First-principles data

crystal	space group	system	theory	result	observed
TiMnFeBe	F-43m	-	DFT (r2SCAN)	density 5.99 g/cm³; energy above competing phases 141 meV/atom; cohesive energy 4.17 eV/atom; states at Fermi level 0.07 per eV per atom	-
GdLu3O6	Pm	-	DFT (r2SCAN)	density 9.74 g/cm³; energy above competing phases 34 meV/atom; cohesive energy 7.20 eV/atom	-
pyrite-type PtP2	-	no spin	DFT (r2SCAN)	density 9.10 g/cm³; cohesive energy 4.94 eV/atom	PtP2 (pyrite, Pa-3): density = 9.25 g/cm³
ordered Sn0.5Ge0.5O2	Cmmm	-	r2SCAN+rVV10	density 6.67 g/cm³; energy above competing phases 50 meV/atom; cohesive energy 5.03 eV/atom	-
PtGe2O6	P-31m	-	DFT (r2SCAN)	density 8.31 g/cm³; energy above competing phases 77 meV/atom; cohesive energy 4.73 eV/atom	-
ordered SnTe0.2S0.8	Cmc21	-	DFT (r2SCAN)	density 5.12 g/cm³; energy above competing phases 25 meV/atom; cohesive energy 3.46 eV/atom	-
W3ReC4	P-6m2	-	DFT (r2SCAN)	density 15.86 g/cm³; energy above competing phases 22 meV/atom; cohesive energy 7.86 eV/atom; states at Fermi level 0.18 per eV per atom	-
LaNiGe3	I4mm	-	DFT-PBEsol	density 7.53 g/cm³; energy above competing phases -34 meV/atom; states at Fermi level 0.24 per eV per atom	-
LaZn10Al2	Fmmm	-	DFT (r2SCAN)	density 6.72 g/cm³; energy above competing phases 46 meV/atom; cohesive energy 2.19 eV/atom; states at Fermi level 0.26 per eV per atom	-
Fe2CoAs2P4	P-1	-	DFT (r2SCAN)	density 6.08 g/cm³	-
CdAs2	Aea2	-	r2SCAN+rVV10	density 5.37 g/cm³; energy above competing phases 23 meV/atom; cohesive energy 2.59 eV/atom	CdAs2 (I4122): density = 5.8 g/cm³ (directly measured)
TlSrSb3Si2O13	P-31m	-	rev-vdW-DF2	density 4.90 g/cm³	-
LiMoN2	R3m	-	DFT (r2SCAN)	density 5.65 g/cm³; cohesive energy 4.82 eV/atom; states at Fermi level 0.603 per eV per atom	-
NaLiBaMgP2	Pmc21	-	DFT (r2SCAN)	density 3.08 g/cm³; energy above competing phases 19 meV/atom; cohesive energy 3.13 eV/atom	-
ScIr3B	Pm-3m	-	DFT (r2SCAN)	density 15.05 g/cm³; cohesive energy 7.02 eV/atom; states at Fermi level 0.417 per eV per atom	-
Ca2LuCu2Si2S	R-3m	-	DFT (r2SCAN)	density 4.90 g/cm³; energy above competing phases 7 meV/atom; cohesive energy 4.60 eV/atom; states at Fermi level 0.17 per eV per atom	-
Sr2AgInP2H2	Pccm	-	DFT (r2SCAN)	density 4.88 g/cm³; energy above competing phases 57 meV/atom; cohesive energy 3.19 eV/atom	-
PbSnTe2	R-3m	-	r2SCAN+rVV10	density 7.32 g/cm³; cohesive energy 3.28 eV/atom	-
ordered Zr0.2Ti0.8C	C2/m	-	DFT (r2SCAN)	density 5.29 g/cm³; energy above competing phases 50 meV/atom; cohesive energy 7.18 eV/atom; states at Fermi level 0.13 per eV per atom	-
KVWO6	Cc	-	DFT (r2SCAN)	density 4.57 g/cm³; energy above competing phases 13 meV/atom; cohesive energy 5.81 eV/atom	-
TcIrSi3	P-4c2	-	DFT (r2SCAN)	density 8.82 g/cm³; energy above competing phases 58 meV/atom; cohesive energy 6.06 eV/atom	-
Sr3Ti2Si(BO3)6	P-1	-	DFT (r2SCAN)	density 3.76 g/cm³; energy above competing phases 36 meV/atom; cohesive energy 6.59 eV/atom	-
K4PtHf4O12	P-3m1	-	DFT (r2SCAN)	density 7.21 g/cm³; energy above competing phases 23 meV/atom; cohesive energy 6.04 eV/atom	-
RaTcO3	R-3m	-	DFT (r2SCAN)	density 8.38 g/cm³; energy above competing phases 6 meV/atom; cohesive energy 5.58 eV/atom	-